{"compound": "Sr3Ca5LuAs6", "space_group": "C2/m", "system": "close pair", "method": "PET-OMat-S+D3(BJ) (machine-learned potential)", "energy of the pair relative to the two isolated defects [eV]": 0.327}
{"compound": "InSn5Ge6Si4", "space_group": "P1", "system": "pair arrangement: intermediate", "method": "r²SCAN", "remark": "doubtful: the reference from which the result counts may be unsound", "energy of the pair relative to the two isolated defects [eV]": 0.128}
{"compound": "Ti6O11Cl", "space_group": "Cm", "system": "well-separated dopants", "method": "PBEsol+U", "remark": "doubtful: it includes the strain energy of another functional's geometry", "energy of the pair relative to the two isolated defects [eV]": 1.227}
{"compound": "Y7Sc7Te2Se12", "space_group": "R3", "system": "well-separated dopants", "method": "r²SCAN", "remark": "doubtful: the cell, or its vacuum, may be too small for this result", "energy of the pair relative to the two isolated defects [eV]": -0.056}
{"compound": "Sc6WSi7", "space_group": "C2/c", "system": "well-separated dopants", "method": "SevenNet-l3i5 (machine-learned potential)", "energy of the pair relative to the two isolated defects [eV]": -0.234}
{"compound": "Ga9Al16Pb2P18As9", "space_group": "Cm", "system": "two solute atoms near each other", "method": "GGA-PBEsol", "remark": "doubtful: the cell, or its vacuum, may be too small for this result", "energy of the pair relative to the two isolated defects [eV]": -0.105}
{"compound": "Ga7SeN8", "space_group": "Cm", "system": "pair arrangement: intermediate", "method": "r²SCAN", "energy of the pair relative to the two isolated defects [eV]": -1.309}
{"compound": "Zr15C10N2O3", "space_group": "Cm", "system": "two solute atoms near each other", "method": "r2SCAN+SOC", "remark": "doubtful: it includes the strain energy of another functional's geometry", "energy of the pair relative to the two isolated defects [eV]": 0.082}
{"compound": "Ta8VN9", "space_group": "R3m", "system": "well-separated dopants", "method": "HSEsol", "remark": "doubtful: it includes the strain energy of another functional's geometry", "energy of the pair relative to the two isolated defects [eV]": -0.028}
{"compound": "Cd6Hg2PS7", "space_group": "Imm2", "system": "well-separated dopants", "method": "r2SCAN+D3(BJ)-ATM", "remark": "doubtful: it includes the strain energy of another functional's geometry", "energy of the pair relative to the two isolated defects [eV]": -0.579}
{"compound": "Sr2NiPt5Ga8", "space_group": "Imma", "system": "well-separated dopants", "method": "HISS", "remark": "doubtful: it includes the strain energy of another functional's geometry", "energy of the pair relative to the two isolated defects [eV]": -0.040}
{"compound": "Ta6SbAs8P3", "space_group": "Cm", "system": "far pair", "method": "OFR2", "remark": "doubtful: it includes the strain energy of another functional's geometry", "energy of the pair relative to the two isolated defects [eV]": -0.031}
{"compound": "Mg3Sc5MnSi6", "space_group": "C2/m", "system": "well-separated dopants", "method": "HSE", "remark": "doubtful: it includes the strain energy of another functional's geometry", "energy of the pair relative to the two isolated defects [eV]": -0.182}
{"compound": "Ta7MoSi4", "space_group": "C2", "system": "pair arrangement: intermediate", "method": "DFT-LDA", "remark": "doubtful: it includes the strain energy of another functional's geometry", "energy of the pair relative to the two isolated defects [eV]": -0.049}
{"compound": "Ga5SnP2As2Sb2", "space_group": "Cm", "system": "well-separated dopants", "method": "r²SCAN", "energy of the pair relative to the two isolated defects [eV]": -0.157}
{"compound": "Ag4In2B2PSe7", "space_group": "P1", "system": "two solute atoms near each other", "method": "r2SCAN-L", "remark": "doubtful: it includes the strain energy of another functional's geometry", "energy of the pair relative to the two isolated defects [eV]": 0.017}
{"compound": "Al5SiAs2Sb4", "space_group": "Cm", "system": "far pair", "method": "HSE", "remark": "doubtful: it includes the strain energy of another functional's geometry", "energy of the pair relative to the two isolated defects [eV]": -0.151}
{"compound": "Ta5CdS12", "space_group": "P31m", "system": "pair arrangement: intermediate", "method": "HISS", "remark": "doubtful: it includes the strain energy of another functional's geometry", "energy of the pair relative to the two isolated defects [eV]": -1.422}
{"compound": "Sr9YAg4Zn2", "space_group": "P1", "system": "two solute atoms near each other", "method": "GGA-PBEsol", "remark": "doubtful: the reference from which the result counts may be unsound", "energy of the pair relative to the two isolated defects [eV]": -0.278}
{"compound": "Mn4LiCo7Si4", "space_group": "Fd-3m", "system": "well-separated dopants", "method": "r²SCAN", "remark": "doubtful", "energy of the pair relative to the two isolated defects [eV]": -0.282}
{"compound": "Ga4B4P5TeSb2", "space_group": "P1", "system": "two solute atoms near each other", "method": "DFT-LDA", "remark": "doubtful: it includes the strain energy of another functional's geometry", "energy of the pair relative to the two isolated defects [eV]": 0.232}
{"compound": "Ba6Cu3Al2Ga19", "space_group": "P1", "system": "two solute atoms near each other", "method": "HSE", "remark": "doubtful: it includes the strain energy of another functional's geometry", "energy of the pair relative to the two isolated defects [eV]": 0.151}
{"compound": "AlGe9Si2", "space_group": "P1", "system": "two solute atoms near each other", "method": "PET-MAD-S 1.6 (machine-learned potential)", "energy of the pair relative to the two isolated defects [eV]": 0.737}
{"compound": "Fr6Ga8Sn", "space_group": "Cm", "system": "well-separated dopants", "method": "r²SCAN", "energy of the pair relative to the two isolated defects [eV]": -0.089}